Formula & Space group & Method & Electron effective mass [m0] \\
\hline
Cd$_{2}$Mg$_{2}$Se$_{3}$Te & No. 6 & SG4 & 0.12 \\